Relaxed structures from a DFT study of the ligand transfer O* + SOBr2 → O-SOBr* + Br*, which hands Br to a top In atom (originally bonded to 5 O) on bare bixbyite In2O3(111)

They can include metastable forms and reference structures, such as a clean host or a free molecule. Learned potentials proposed many of the starting structures, and made any amorphous part.

A molecule (2 Br, 1 O and 1 S atoms), relaxed in r2SCAN+rVV10:
4
pbc="F F F"
S 0.494 -0.076 0.409
O -0.152 0.826 1.332
Br 0.645 0.962 -1.606
Br -0.986 -1.712 -0.135

A slab (2 Br, 48 In, 73 O and 1 S atoms), relaxed in r2SCAN+rVV10 with the first 40 atoms held:
124
Lattice="14.3236 0 0 -7.1618 12.4046 0 0 0 25" pbc="T T F"
O -0.072 6.263 6
O 1.769 9.211 6
O -1.705 9.331 6
O 3.417 6.011 6.369
O -3.668 6.436 6.37
O 0.243 12.359 6.369
O 10.505 0.03 6.508
O 8.788 2.981 6.468
O 1.933 3.287 6.508
O 5.347 3.3 6.468
O 7.343 6.12 6.468
O 9.039 9.083 6.508
In -0.003 8.268 6.784
In 6.966 1.944 6.857
In 9.152 5.06 6.857
In 5.36 5.396 6.857
In -1.804 5.543 6.966
In 3.259 8.071 6.965
In -1.463 11.191 6.966
In 10.611 2.016 7.104
In 3.6 2.203 7.105
In 1.517 5.307 7.093
In 7.267 8.181 7.105
In -3.327 8.433 7.094
In 1.802 11.065 7.093
In 0.326 2.225 7.333
In -5.4 11.005 7.333
In 5.066 11.575 7.333
O 1.904 0.682 7.372
O 12.775 1.308 7.37
O 6.798 10.41 7.373
O 5.116 0.781 7.595
O 11.085 4.04 7.595
O 5.277 7.579 7.595
O -0.346 4.232 7.854
O 3.665 9.989 7.854
O -3.326 10.585 7.854
O 1.596 7.308 8.069
O -1.633 7.364 8.07
O 0.03 10.133 8.069
O 7.22 2.195 8.957
O 5.45 5.05 8.956
O 8.804 5.143 8.956
O 10.516 1.809 9.233
O 3.47 2.389 9.232
O 7.49 8.204 9.237
O 1.929 4.867 9.369
O -3.916 8.289 9.359
O 1.976 11.639 9.376
O 0.307 1.989 9.467
O -5.598 11.142 9.465
O 5.289 11.674 9.472
In 5.355 1.297 9.748
In 2.042 0.828 9.81
In 12.579 1.358 9.824
In 10.527 3.982 9.756
In 5.604 7.127 9.757
In 6.863 10.219 9.856
In -0.005 4.137 9.973
In 7.157 4.131 9.972
In -3.583 10.328 9.963
In 3.581 10.334 9.979
In 1.736 6.91 10.12
In -2.053 7.439 10.121
In 0.299 10.45 10.124
In 8.715 1.138 10.197
In 3.79 4.285 10.191
In 8.971 6.965 10.18
O -0.312 6.278 10.48
O 1.877 8.995 10.485
O -1.578 9.533 10.492
O -1.934 3.394 10.577
O 5.195 9.037 10.595
O -3.25 12.385 10.556
O 6.824 0.064 10.718
O 10.854 5.87 10.708
O 3.802 6.46 10.713
O 5.509 3.115 10.986
O 8.863 3.207 10.988
O 7.091 6.059 10.982
O 1.622 0.886 11.871
O 12.714 0.955 11.873
O 7.175 10.544 11.919
O 0.339 4.033 12.092
O -3.864 10.121 12.066
O 3.495 10.679 12.101
O 3.23 4.228 12.349
O 9.199 7.455 12.31
O 9.038 0.679 12.358
In -0.334 6.043 12.616
O 1.54 6.959 12.575
O -1.921 7.577 12.554
In 2.084 9.099 12.623
In -1.798 9.652 12.638
O 0.343 10.254 12.583
In -1.53 2.963 12.85
In 10.716 6.063 12.848
In 3.705 6.253 12.844
In -3.803 12.272 12.765
In 7.051 0.069 12.85
In 5.364 9.597 12.866
In 11.054 0.19 12.987
In 1.795 2.726 12.974
In 8.66 9.416 12.999
In 14.301 0.011 13.14
In 8.954 2.863 13.092
In 5.17 3.21 13.088
In 7.353 6.307 13.084
O -1.939 4.978 13.434
O 3.81 8.236 13.442
O -1.899 11.584 13.442
O 6.969 2.135 13.473
O 8.969 4.956 13.472
O 5.526 5.282 13.477
O 3.662 1.832 13.557
O 10.901 2.25 13.574
O 6.913 8.295 13.556
O 0.066 1.998 13.936
O 5.396 11.459 13.948
O -5.419 11.392 13.976
O -4.352 9.241 14.89
S -4.443 10.518 15.666
Br 7.91 10.481 16.74
Br -3.065 9.836 17.48

A slab (2 Br, 48 In, 73 O and 1 S atoms), relaxed in r2SCAN+rVV10 with the first 40 atoms held:
124
Lattice="14.3236 0 0 -7.1618 12.4046 0 0 0 25" pbc="T T F"
O -0.072 6.263 6
O 1.769 9.211 6
O -1.705 9.331 6
O 3.417 6.011 6.369
O -3.668 6.436 6.37
O 0.243 12.359 6.369
O 10.505 0.03 6.508
O 8.788 2.981 6.468
O 1.933 3.287 6.508
O 5.347 3.3 6.468
O 7.343 6.12 6.468
O 9.039 9.083 6.508
In -0.003 8.268 6.784
In 6.966 1.944 6.857
In 9.152 5.06 6.857
In 5.36 5.396 6.857
In -1.804 5.543 6.966
In 3.259 8.071 6.965
In -1.463 11.191 6.966
In 10.611 2.016 7.104
In 3.6 2.203 7.105
In 1.517 5.307 7.093
In 7.267 8.181 7.105
In -3.327 8.433 7.094
In 1.802 11.065 7.093
In 0.326 2.225 7.333
In -5.4 11.005 7.333
In 5.066 11.575 7.333
O 1.904 0.682 7.372
O 12.775 1.308 7.37
O 6.798 10.41 7.373
O 5.116 0.781 7.595
O 11.085 4.04 7.595
O 5.277 7.579 7.595
O -0.346 4.232 7.854
O 3.665 9.989 7.854
O -3.326 10.585 7.854
O 1.596 7.308 8.069
O -1.633 7.364 8.07
O 0.03 10.133 8.069
O 7.217 2.196 8.959
O 5.453 5.053 8.958
O 8.799 5.151 8.953
O 10.52 1.812 9.232
O 3.474 2.381 9.234
O 7.488 8.204 9.234
O 1.936 4.862 9.365
O -3.914 8.294 9.369
O 1.973 11.643 9.37
O 0.307 1.986 9.464
O -5.593 11.137 9.47
O 5.28 11.679 9.47
In 2.044 0.826 9.813
In 5.353 1.289 9.759
In 12.582 1.359 9.834
In 10.527 3.984 9.75
In 5.601 7.126 9.755
In 6.851 10.218 9.832
In 0.001 4.13 9.971
In 7.16 4.136 9.972
In -3.577 10.329 9.974
In 3.574 10.337 9.978
In 1.739 6.908 10.116
In -2.048 7.436 10.123
In 0.299 10.458 10.122
In 8.719 1.147 10.186
In 3.791 4.281 10.19
In 8.969 6.976 10.188
O -0.303 6.266 10.465
O 1.872 8.995 10.486
O -1.573 9.54 10.489
O -1.934 3.399 10.58
O 5.179 9.031 10.582
O -3.253 12.376 10.581
O 6.832 0.072 10.734
O 10.835 5.87 10.7
O 3.801 6.453 10.715
O 5.508 3.119 10.982
O 8.866 3.221 10.984
O 7.1 6.072 10.988
O 1.619 0.92 11.864
O 12.73 0.959 11.883
O 7.135 10.539 11.881
O 0.345 4.03 12.093
O -3.82 10.096 12.106
O 3.485 10.683 12.103
O 9.081 0.704 12.331
O 9.206 7.493 12.347
O 3.238 4.224 12.358
O -1.922 7.542 12.481
In -0.329 6.032 12.603
O 1.538 6.962 12.579
In 2.079 9.101 12.622
In -1.77 9.629 12.637
O 0.336 10.269 12.563
In 10.723 6.056 12.828
In 3.707 6.253 12.845
In -3.872 12.254 12.802
In 7.131 0.087 12.861
In -1.517 2.961 12.86
In 5.354 9.604 12.856
In 11.07 0.197 12.993
In 1.803 2.731 12.991
In 8.627 9.479 12.988
In 8.973 2.882 13.087
In 5.175 3.21 13.082
In 7.356 6.328 13.089
In 14.32 0 13.164
O -1.933 4.978 13.447
O 3.809 8.238 13.439
O -1.897 11.647 13.439
O 6.987 2.161 13.456
O 8.977 4.975 13.476
O 5.533 5.29 13.475
O 3.671 1.823 13.586
O 10.911 2.261 13.588
O 6.918 8.316 13.582
O -5.453 11.349 13.941
O 5.395 11.456 13.95
O 0.075 2.002 13.953
O -0.058 11.973 15.241
Br -1.762 9.303 15.486
S -1.449 11.682 15.606
Br -1.286 11.74 17.907

A slab (2 Br, 48 In, 73 O and 1 S atoms), relaxed in r2SCAN+rVV10 with the first 40 atoms held:
124
Lattice="14.3236 0 0 -7.1618 12.4046 0 0 0 25" pbc="T T F"
O -0.072 6.263 6
O 1.769 9.211 6
O -1.705 9.331 6
O 3.417 6.011 6.369
O -3.668 6.436 6.37
O 0.243 12.359 6.369
O 10.505 0.03 6.508
O 8.788 2.981 6.468
O 1.933 3.287 6.508
O 5.347 3.3 6.468
O 7.343 6.12 6.468
O 9.039 9.083 6.508
In -0.003 8.268 6.784
In 6.966 1.944 6.857
In 9.152 5.06 6.857
In 5.36 5.396 6.857
In -1.804 5.543 6.966
In 3.259 8.071 6.965
In -1.463 11.191 6.966
In 10.611 2.016 7.104
In 3.6 2.203 7.105
In 1.517 5.307 7.093
In 7.267 8.181 7.105
In -3.327 8.433 7.094
In 1.802 11.065 7.093
In 0.326 2.225 7.333
In -5.4 11.005 7.333
In 5.066 11.575 7.333
O 1.904 0.682 7.372
O 12.775 1.308 7.37
O 6.798 10.41 7.373
O 5.116 0.781 7.595
O 11.085 4.04 7.595
O 5.277 7.579 7.595
O -0.346 4.232 7.854
O 3.665 9.989 7.854
O -3.326 10.585 7.854
O 1.596 7.308 8.069
O -1.633 7.364 8.07
O 0.03 10.133 8.069
O 7.217 2.193 8.959
O 5.454 5.053 8.958
O 8.799 5.152 8.953
O 10.519 1.811 9.231
O 3.474 2.381 9.234
O 7.488 8.205 9.235
O 1.935 4.862 9.366
O -3.916 8.292 9.368
O 1.972 11.643 9.37
O 0.306 1.986 9.463
O -5.593 11.137 9.47
O 5.28 11.679 9.47
In 2.043 0.826 9.811
In 5.355 1.29 9.761
In 12.581 1.359 9.833
In 10.527 3.983 9.751
In 5.601 7.127 9.756
In 6.851 10.218 9.833
In 0 4.13 9.971
In 7.16 4.136 9.973
In -3.579 10.326 9.972
In 3.574 10.337 9.978
In 1.738 6.908 10.117
In -2.05 7.432 10.121
In 0.299 10.458 10.123
In 8.718 1.146 10.189
In 3.792 4.282 10.191
In 8.969 6.974 10.189
O -0.304 6.267 10.467
O 1.877 8.994 10.482
O -1.576 9.535 10.475
O -1.934 3.398 10.58
O 5.18 9.033 10.583
O -3.253 12.375 10.581
O 6.83 0.073 10.745
O 10.835 5.871 10.703
O 3.802 6.455 10.714
O 5.509 3.12 10.982
O 8.867 3.222 10.983
O 7.1 6.072 10.989
O 1.615 0.916 11.861
O 12.731 0.958 11.883
O 7.138 10.541 11.883
O 0.345 4.029 12.092
O -3.818 10.097 12.105
O 3.485 10.682 12.103
O 9.081 0.704 12.329
O 9.208 7.493 12.348
O 3.238 4.227 12.356
O -1.92 7.544 12.494
O 0.33 10.256 12.541
In -0.329 6.032 12.606
O 1.538 6.961 12.577
In 2.079 9.1 12.619
In -1.768 9.622 12.623
In 10.725 6.059 12.834
In 3.708 6.254 12.845
In -3.865 12.259 12.792
In 7.128 0.087 12.874
In -1.517 2.958 12.86
In 5.354 9.603 12.857
In 11.071 0.196 12.99
In 1.803 2.73 12.984
In 8.629 9.479 12.985
In 8.975 2.882 13.086
In 5.176 3.209 13.082
In 7.357 6.327 13.09
In -7.161 12.403 13.165
O -1.933 4.973 13.442
O 3.808 8.239 13.44
O -1.888 11.636 13.449
O 6.99 2.164 13.457
O 8.979 4.975 13.475
O 5.534 5.291 13.476
O 3.669 1.825 13.568
O 10.911 2.257 13.594
O 6.919 8.317 13.581
O -5.438 11.348 13.944
O 0.077 2 13.951
O 5.397 11.456 13.95
O -1.893 9.569 15.006
S -1.912 10.94 15.549
Br 0.329 11.711 15.684
Br -2.076 10.453 17.803

A slab (2 Br, 48 In, 73 O and 1 S atoms), relaxed in r2SCAN+rVV10 with the first 40 atoms held:
124
Lattice="14.3236 0 0 -7.1618 12.4046 0 0 0 25" pbc="T T F"
O -0.072 6.263 6
O 1.769 9.211 6
O -1.705 9.331 6
O 3.417 6.011 6.369
O -3.668 6.436 6.37
O 0.243 12.359 6.369
O 10.505 0.03 6.508
O 8.788 2.981 6.468
O 1.933 3.287 6.508
O 5.347 3.3 6.468
O 7.343 6.12 6.468
O 9.039 9.083 6.508
In -0.003 8.268 6.784
In 6.966 1.944 6.857
In 9.152 5.06 6.857
In 5.36 5.396 6.857
In -1.804 5.543 6.966
In 3.259 8.071 6.965
In -1.463 11.191 6.966
In 10.611 2.016 7.104
In 3.6 2.203 7.105
In 1.517 5.307 7.093
In 7.267 8.181 7.105
In -3.327 8.433 7.094
In 1.802 11.065 7.093
In 0.326 2.225 7.333
In -5.4 11.005 7.333
In 5.066 11.575 7.333
O 1.904 0.682 7.372
O 12.775 1.308 7.37
O 6.798 10.41 7.373
O 5.116 0.781 7.595
O 11.085 4.04 7.595
O 5.277 7.579 7.595
O -0.346 4.232 7.854
O 3.665 9.989 7.854
O -3.326 10.585 7.854
O 1.596 7.308 8.069
O -1.633 7.364 8.07
O 0.03 10.133 8.069
O 7.217 2.201 8.952
O 5.438 5.049 8.965
O 8.806 5.153 8.95
O 10.516 1.815 9.228
O 3.49 2.377 9.244
O 7.479 8.206 9.239
O 1.935 4.86 9.379
O -3.915 8.288 9.36
O 1.974 11.658 9.352
O 0.311 1.984 9.48
O -5.595 11.17 9.487
O 5.283 11.68 9.463
In 10.522 3.992 9.749
In 5.353 1.294 9.751
In 12.577 1.361 9.818
In 5.567 7.11 9.791
In 6.849 10.216 9.827
In 2.045 0.863 9.886
In 7.162 4.141 9.955
In -0.017 4.154 9.964
In -3.584 10.32 9.954
In 3.579 10.349 9.963
In 1.735 6.91 10.135
In -2.047 7.427 10.121
In 0.307 10.454 10.104
In 8.717 1.148 10.179
In 3.79 4.265 10.229
In 8.963 6.979 10.182
O 1.888 9.027 10.442
O -0.34 6.265 10.492
O -1.572 9.528 10.481
O -1.951 3.396 10.566
O 5.174 9.029 10.585
O -3.255 12.362 10.591
O 6.821 0.06 10.692
O 10.829 5.887 10.715
O 3.795 6.391 10.812
O 5.559 3.106 11.009
O 8.864 3.217 10.978
O 7.109 6.071 10.977
O 12.732 0.962 11.868
O 7.125 10.576 11.872
O 1.783 1.063 11.997
O 0.301 4.05 12.057
O -3.852 10.033 12.075
O 3.493 10.707 12.078
O 9.037 0.692 12.337
O 3.345 4.006 12.388
O 1.513 7.031 12.398
O 9.189 7.492 12.354
O -1.907 7.579 12.607
In 2.094 9.122 12.584
In -1.753 9.647 12.613
O 0.35 10.28 12.575
In -0.305 6.039 12.679
In 7.054 0.074 12.809
In -1.566 2.976 12.825
In 10.709 6.069 12.844
In -3.879 12.116 12.76
In 5.327 9.606 12.862
In 11.061 0.199 12.976
In 3.546 6.204 12.998
In 8.588 9.476 12.975
In 1.685 2.911 13.149
In 8.961 2.875 13.076
In 5.329 3.4 13.111
In 7.354 6.374 13.075
In -0.01 0.022 13.173
O -1.963 4.977 13.428
O 3.776 8.253 13.441
O -1.915 11.602 13.401
O 6.971 2.133 13.463
O 8.945 4.97 13.462
O 5.518 5.433 13.456
O 10.887 2.25 13.574
O 6.903 8.351 13.59
O -5.47 11.34 13.929
O 5.386 11.468 13.945
O 3.752 1.624 13.952
O -0.009 2.005 13.959
Br 1.792 5.145 14.928
S 4.319 1.701 15.405
O 4.916 3.054 15.446
Br 2.369 1.783 16.592

A slab (2 Br, 48 In, 73 O and 1 S atoms), relaxed in r2SCAN+rVV10 with the first 40 atoms held:
124
Lattice="14.3236 0 0 -7.1618 12.4046 0 0 0 25" pbc="T T F"
O -0.072 6.263 6
O 1.769 9.211 6
O -1.705 9.331 6
O 3.417 6.011 6.369
O -3.668 6.436 6.37
O 0.243 12.359 6.369
O 10.505 0.03 6.508
O 8.788 2.981 6.468
O 1.933 3.287 6.508
O 5.347 3.3 6.468
O 7.343 6.12 6.468
O 9.039 9.083 6.508
In -0.003 8.268 6.784
In 6.966 1.944 6.857
In 9.152 5.06 6.857
In 5.36 5.396 6.857
In -1.804 5.543 6.966
In 3.259 8.071 6.965
In -1.463 11.191 6.966
In 10.611 2.016 7.104
In 3.6 2.203 7.105
In 1.517 5.307 7.093
In 7.267 8.181 7.105
In -3.327 8.433 7.094
In 1.802 11.065 7.093
In 0.326 2.225 7.333
In -5.4 11.005 7.333
In 5.066 11.575 7.333
O 1.904 0.682 7.372
O 12.775 1.308 7.37
O 6.798 10.41 7.373
O 5.116 0.781 7.595
O 11.085 4.04 7.595
O 5.277 7.579 7.595
O -0.346 4.232 7.854
O 3.665 9.989 7.854
O -3.326 10.585 7.854
O 1.596 7.308 8.069
O -1.633 7.364 8.07
O 0.03 10.133 8.069
O 8.806 5.152 8.949
O 7.217 2.203 8.953
O 5.438 5.047 8.968
O 10.515 1.815 9.227
O 3.493 2.38 9.244
O 7.479 8.21 9.237
O 1.937 4.858 9.384
O -3.913 8.287 9.358
O 1.974 11.658 9.351
O 0.308 1.985 9.477
O -5.595 11.17 9.486
O 5.282 11.678 9.463
In 10.522 3.993 9.749
In 5.356 1.299 9.751
In 12.575 1.36 9.817
In 5.566 7.108 9.792
In 6.849 10.217 9.829
In 2.044 0.866 9.874
In -3.585 10.317 9.949
In 7.161 4.142 9.961
In -0.017 4.153 9.966
In 3.578 10.347 9.965
In 1.734 6.909 10.136
In -2.045 7.427 10.123
In 0.305 10.456 10.102
In 8.717 1.148 10.179
In 3.793 4.262 10.24
In 8.965 6.98 10.178
O 1.882 9.028 10.446
O -0.339 6.266 10.495
O -1.573 9.53 10.483
O -1.951 3.396 10.565
O 5.174 9.027 10.588
O -3.254 12.362 10.577
O 6.821 0.058 10.691
O 10.829 5.889 10.714
O 3.792 6.389 10.813
O 5.558 3.104 11.022
O 8.865 3.218 10.978
O 7.116 6.076 10.971
O 12.726 0.959 11.865
O 7.128 10.579 11.875
O 1.785 1.07 11.984
O 0.303 4.049 12.057
O -3.855 10.037 12.069
O 3.489 10.704 12.079
O 9.038 0.691 12.334
O 3.353 3.992 12.41
O 1.515 7.03 12.401
O 9.191 7.498 12.353
O -1.906 7.584 12.61
In 2.089 9.123 12.589
In -1.759 9.653 12.614
O 0.341 10.283 12.591
In -0.304 6.036 12.685
In -3.882 12.126 12.728
In 7.053 0.075 12.809
In -1.569 2.975 12.823
In 10.709 6.072 12.843
In 5.325 9.604 12.865
In 11.059 0.198 12.977
In 3.544 6.204 12.998
In 8.591 9.483 12.979
In 8.962 2.877 13.074
In 5.329 3.387 13.139
In 7.358 6.383 13.068
In -0.015 0.023 13.171
In 1.677 2.909 13.165
O 6.974 2.127 13.449
O -1.966 4.977 13.424
O 5.52 5.446 13.417
O 3.772 8.253 13.445
O -1.932 11.624 13.391
O 8.944 4.973 13.459
O 10.886 2.25 13.573
O 6.908 8.358 13.595
O -5.457 11.356 13.928
O 5.384 11.465 13.944
O -0.02 1.998 13.951
O 3.631 1.665 14.055
Br 1.754 5.136 14.931
S 3.708 1.434 15.591
Br 5.137 3.406 15.985
O 2.437 1.757 16.184

A slab (2 Br, 48 In, 73 O and 1 S atoms), relaxed in r2SCAN+rVV10 with the first 40 atoms held:
124
Lattice="14.3236 0 0 -7.1618 12.4046 0 0 0 25" pbc="T T F"
O -0.072 6.263 6
O 1.769 9.211 6
O -1.705 9.331 6
O 3.417 6.011 6.369
O -3.668 6.436 6.37
O 0.243 12.359 6.369
O 10.505 0.03 6.508
O 8.788 2.981 6.468
O 1.933 3.287 6.508
O 5.347 3.3 6.468
O 7.343 6.12 6.468
O 9.039 9.083 6.508
In -0.003 8.268 6.784
In 6.966 1.944 6.857
In 9.152 5.06 6.857
In 5.36 5.396 6.857
In -1.804 5.543 6.966
In 3.259 8.071 6.965
In -1.463 11.191 6.966
In 10.611 2.016 7.104
In 3.6 2.203 7.105
In 1.517 5.307 7.093
In 7.267 8.181 7.105
In -3.327 8.433 7.094
In 1.802 11.065 7.093
In 0.326 2.225 7.333
In -5.4 11.005 7.333
In 5.066 11.575 7.333
O 1.904 0.682 7.372
O 12.775 1.308 7.37
O 6.798 10.41 7.373
O 5.116 0.781 7.595
O 11.085 4.04 7.595
O 5.277 7.579 7.595
O -0.346 4.232 7.854
O 3.665 9.989 7.854
O -3.326 10.585 7.854
O 1.596 7.308 8.069
O -1.633 7.364 8.07
O 0.03 10.133 8.069
O 7.238 2.183 8.947
O 8.809 5.166 8.944
O 5.442 5.062 8.956
O 10.522 1.812 9.231
O 3.493 2.372 9.234
O 7.472 8.207 9.243
O -3.929 8.282 9.342
O 1.93 4.862 9.38
O 1.969 11.652 9.359
O 0.317 1.984 9.495
O -5.611 11.181 9.489
O 5.274 11.68 9.467
In 10.53 3.994 9.747
In 5.376 1.263 9.754
In 12.575 1.357 9.829
In 5.565 7.109 9.793
In 6.838 10.218 9.826
In 2.058 0.873 9.885
In 7.179 4.136 9.926
In -3.602 10.312 9.941
In -0.02 4.158 9.962
In 3.566 10.343 9.971
In 1.743 6.909 10.138
In -2.058 7.439 10.111
In 0.298 10.47 10.126
In 8.722 1.145 10.207
In 3.792 4.259 10.194
In 8.956 6.978 10.181
O -0.334 6.285 10.478
O 1.881 9.008 10.463
O -1.59 9.534 10.459
O -1.941 3.399 10.572
O 5.165 9.024 10.584
O -3.264 12.351 10.554
O 10.834 5.891 10.713
O 6.84 0.076 10.768
O 3.791 6.374 10.828
O 5.56 3.111 10.928
O 8.885 3.242 10.969
O 7.097 6.056 10.983
O 12.742 0.968 11.884
O 7.102 10.591 11.872
O 1.887 1.129 12.04
O 0.296 4.087 12.067
O -3.889 10.024 12.051
O 3.486 10.697 12.091
O 9.081 0.717 12.328
O 9.172 7.5 12.336
O 3.379 3.953 12.36
O 1.513 6.983 12.476
O 0.336 10.252 12.542
In -0.35 6.076 12.64
O -1.934 7.599 12.581
In 2.081 9.109 12.607
In -1.768 9.668 12.588
In -3.885 12.098 12.74
In -1.564 2.99 12.832
In 10.703 6.091 12.842
In 7.127 0.069 12.95
In 5.31 9.61 12.863
In 11.055 0.204 12.999
In 5.38 3.407 12.995
In 3.562 6.186 13.012
In 8.565 9.48 12.958
In 9.006 2.906 13.073
In 1.672 2.964 13.143
In 7.357 6.373 13.077
In 14.295 0.028 13.196
O -1.96 11.625 13.299
O 7.025 2.255 13.373
O -1.961 4.999 13.431
O 3.774 8.237 13.442
O 8.965 5.002 13.48
O 5.524 5.408 13.5
O 10.916 2.271 13.593
O 6.888 8.35 13.581
O -5.487 11.355 13.908
O 0.008 2.017 13.958
O 5.377 11.47 13.96
O 4.327 1.75 14.298
Br 2.125 4.899 15.058
Br 7.301 0.009 15.618
S 4.769 1.32 15.677
O 3.97 0.234 16.165

A slab (2 Br, 48 In, 73 O and 1 S atoms), relaxed in r2SCAN+rVV10 with the first 40 atoms held:
124
Lattice="14.3236 0 0 -7.1618 12.4046 0 0 0 25" pbc="T T F"
O -0.072 6.263 6
O 1.769 9.211 6
O -1.705 9.331 6
O 3.417 6.011 6.369
O -3.668 6.436 6.37
O 0.243 12.359 6.369
O 10.505 0.03 6.508
O 8.788 2.981 6.468
O 1.933 3.287 6.508
O 5.347 3.3 6.468
O 7.343 6.12 6.468
O 9.039 9.083 6.508
In -0.003 8.268 6.784
In 6.966 1.944 6.857
In 9.152 5.06 6.857
In 5.36 5.396 6.857
In -1.804 5.543 6.966
In 3.259 8.071 6.965
In -1.463 11.191 6.966
In 10.611 2.016 7.104
In 3.6 2.203 7.105
In 1.517 5.307 7.093
In 7.267 8.181 7.105
In -3.327 8.433 7.094
In 1.802 11.065 7.093
In 0.326 2.225 7.333
In -5.4 11.005 7.333
In 5.066 11.575 7.333
O 1.904 0.682 7.372
O 12.775 1.308 7.37
O 6.798 10.41 7.373
O 5.116 0.781 7.595
O 11.085 4.04 7.595
O 5.277 7.579 7.595
O -0.346 4.232 7.854
O 3.665 9.989 7.854
O -3.326 10.585 7.854
O 1.596 7.308 8.069
O -1.633 7.364 8.07
O 0.03 10.133 8.069
O 8.798 5.156 8.948
O 7.228 2.179 8.952
O 5.46 5.056 8.96
O 10.527 1.812 9.219
O 3.483 2.368 9.231
O 7.482 8.205 9.237
O 1.939 4.864 9.333
O -3.898 8.312 9.414
O 1.965 11.657 9.352
O 0.301 1.977 9.453
O -5.567 11.139 9.49
O 5.283 11.675 9.472
In 10.534 3.985 9.743
In 2.037 0.847 9.831
In 5.357 1.295 9.759
In 12.582 1.359 9.828
In 5.573 7.124 9.784
In 6.861 10.216 9.838
In 0.01 4.119 9.97
In 7.168 4.144 9.968
In -3.545 10.336 9.995
In 3.57 10.347 9.98
In 8.732 1.164 10.148
In 1.734 6.911 10.132
In -2.034 7.382 10.123
In 0.292 10.47 10.093
In 3.793 4.288 10.171
In 8.965 6.985 10.195
O -0.31 6.221 10.47
O 1.843 9.042 10.478
O -1.547 9.509 10.506
O -1.941 3.386 10.575
O 5.176 9.046 10.591
O -3.247 12.38 10.621
O 10.811 5.863 10.697
O 6.819 0.052 10.77
O 3.79 6.449 10.762
O 5.563 3.09 10.962
O 8.874 3.226 10.976
O 7.113 6.082 10.992
O 12.725 0.941 11.874
O 1.584 0.985 11.877
O 7.17 10.51 11.887
O 0.336 3.978 12.071
O 3.455 10.679 12.114
O 3.28 4.123 12.233
O -3.668 10.181 12.229
O 9.161 0.721 12.258
O 1.487 7.034 12.43
O 9.246 7.527 12.354
O -1.903 7.447 12.459
In 2.079 9.097 12.612
In -1.717 9.479 12.642
In -0.276 5.95 12.658
O 0.268 10.32 12.678
In 7.28 0.098 12.838
In 10.728 6.032 12.827
In -3.976 12.306 12.773
In -1.51 2.936 12.867
In 5.348 9.551 12.858
In 11.098 0.179 13.002
In 5.173 3.187 13.044
In 3.576 6.149 12.97
In 8.646 9.464 13.019
In 1.8 2.818 13.144
In 9.005 2.895 13.075
In 7.32 6.309 13.096
In 7.144 12.4 13.154
O 7.019 2.111 13.448
O -1.945 4.937 13.448
O 3.793 8.2 13.418
O 8.968 4.98 13.464
O 5.524 5.246 13.46
O 3.7 1.773 13.596
O 10.912 2.234 13.619
O 6.931 8.298 13.599
O -1.888 11.839 13.849
O -5.463 11.339 13.946
O 5.404 11.409 13.936
O 0.044 1.959 13.975
Br 1.932 5.032 14.954
S -1.476 11.727 15.31
O -0.043 11.998 15.349
Br -1.708 9.237 15.413

A slab (2 Br, 48 In, 73 O and 1 S atoms), relaxed in r2SCAN+rVV10 with the first 40 atoms held:
124
Lattice="14.3236 0 0 -7.1618 12.4046 0 0 0 25" pbc="T T F"
O -0.072 6.263 6
O 1.769 9.211 6
O -1.705 9.331 6
O 3.417 6.011 6.369
O -3.668 6.436 6.37
O 0.243 12.359 6.369
O 10.505 0.03 6.508
O 8.788 2.981 6.468
O 1.933 3.287 6.508
O 5.347 3.3 6.468
O 7.343 6.12 6.468
O 9.039 9.083 6.508
In -0.003 8.268 6.784
In 6.966 1.944 6.857
In 9.152 5.06 6.857
In 5.36 5.396 6.857
In -1.804 5.543 6.966
In 3.259 8.071 6.965
In -1.463 11.191 6.966
In 10.611 2.016 7.104
In 3.6 2.203 7.105
In 1.517 5.307 7.093
In 7.267 8.181 7.105
In -3.327 8.433 7.094
In 1.802 11.065 7.093
In 0.326 2.225 7.333
In -5.4 11.005 7.333
In 5.066 11.575 7.333
O 1.904 0.682 7.372
O 12.775 1.308 7.37
O 6.798 10.41 7.373
O 5.116 0.781 7.595
O 11.085 4.04 7.595
O 5.277 7.579 7.595
O -0.346 4.232 7.854
O 3.665 9.989 7.854
O -3.326 10.585 7.854
O 1.596 7.308 8.069
O -1.633 7.364 8.07
O 0.03 10.133 8.069
O 7.222 2.184 8.971
O 5.463 5.035 8.968
O 8.805 5.146 8.958
O 10.505 1.817 9.238
O 3.518 2.386 9.244
O 7.473 8.202 9.241
O 1.924 4.872 9.327
O -3.914 8.29 9.362
O 1.97 11.661 9.373
O 0.312 1.984 9.465
O -5.597 11.154 9.472
O 5.281 11.683 9.464
In 10.549 4.002 9.732
In 5.37 1.274 9.787
In 12.58 1.361 9.825
In 5.576 7.133 9.784
In 6.854 10.224 9.833
In 2.051 0.848 9.865
In 0.005 4.131 9.973
In 7.165 4.136 9.98
In -3.591 10.331 9.966
In 3.578 10.356 9.97
In 3.789 4.301 10.142
In 1.734 6.907 10.124
In -2.041 7.424 10.114
In 0.305 10.43 10.098
In 8.709 1.147 10.209
In 8.966 6.983 10.19
O 1.89 9.02 10.446
O -0.332 6.252 10.49
O -1.571 9.518 10.485
O -1.94 3.392 10.572
O 5.172 9.055 10.595
O -3.245 12.369 10.576
O 10.838 5.888 10.711
O 3.798 6.457 10.742
O 6.861 0.033 10.774
O 8.893 3.234 10.989
O 7.107 6.069 10.987
O 5.643 3.044 11.082
O 12.711 0.948 11.872
O 1.649 0.952 11.916
O 7.13 10.539 11.882
O 0.339 4.005 12.077
O -3.857 10.079 12.078
O 3.431 10.739 12.094
O 3.226 4.167 12.175
O 9.195 7.497 12.347
O 1.519 6.996 12.423
O 8.97 0.826 12.45
O -1.898 7.561 12.604
In 2.121 9.071 12.585
In -1.817 9.626 12.615
O 0.349 10.145 12.611
In -0.291 5.997 12.657
In -1.468 2.947 12.848
In 10.751 6.122 12.84
In -3.836 12.254 12.835
In 5.354 9.588 12.858
In 0.011 12.216 12.894
In 11.079 0.184 13.012
In 9.209 2.992 13.031
In 3.557 6.188 12.953
In 8.617 9.484 12.991
In 1.795 2.795 13.124
In 5.007 3.32 13.07
In 7.333 6.334 13.082
In -7.147 12.401 13.157
O -1.952 4.956 13.412
O 3.816 8.227 13.413
O -1.885 11.569 13.392
O 9.009 5.012 13.49
O 5.505 5.309 13.459
O 3.7 1.827 13.59
O 6.92 8.314 13.594
O 10.993 2.22 13.657
O -5.442 11.342 13.944
O 5.401 11.434 13.942
O 0.048 1.965 13.972
O 7.123 2.563 13.984
Br 2.075 4.979 14.98
O 7.492 0.427 15.075
S 7.376 1.882 15.36
Br 5.367 2.218 16.351
